Simulation summary

Bi6Sr13O4 (P4mm, No. 99); r2SCAN meta-GGA; net magnetization 0.00 μB/atom
AlHf3 (I4/mmm, No. 139); r2SCAN meta-GGA; net magnetization 0.00 μB/atom
ZnBeS2 (I-42d); r2SCAN+rVV10; net magnetization 0.00 μB/atom
InGdBr6 (C2, No. 5); r2SCAN+rVV10 (remark: the magnetic order is undecided); net magnetization 0.88 μB/atom